Simulation summary

Q: What does GGA-PBE give for the tantalum nickel silicide TaNiSi (F4̄3m)?
A: The electronic DOS in a window of about ±0.2 eV centered on the Fermi energy is 0.714 states/eV per atom and the mean Fermi speed is 3.888 10⁵ m/s.

Q: What does GGA-PBE give for a two-dimensional crystal of ordered HfS₀.₅Se₁.₅ (in-plane εxx = εyy = +3%) (remark: without LO-TO splitting)?
A: The highest Γ-point phonon frequency is 276 cm⁻¹.